Computed values

At the LDA level, Li2SnO3 (Cmmm) shows a frequency of the lowest Γ-point optical mode (negative values denote imaginary frequencies) of 211.1 cm⁻¹.
According to MACE-MPA-0+D3(BJ) (machine-learned potential), TiZrSnS₆ (Cm, monoclinic) ((001) plane strained biaxially by -0.8%) has a frequency of the lowest Γ-point optical mode (negative values denote imaginary frequencies) of 49.89 cm⁻¹.